Computed values

Task: estimate the rev-vdW-DF2 result for OPb (P63mc).
Answer: bulk modulus 27 GPa
Experimentally, OPb (massicot, Pbcm) has a bulk modulus of 23 GPa (compression).